With r²SCAN+rVV10, we obtain for C9H17NO2 (P-1) a m_e* of 12.00 m₀.
Calculations on C28H26N4O6 (P-1) with r²SCAN+rVV10 yield a m_e* of 4.10 m₀.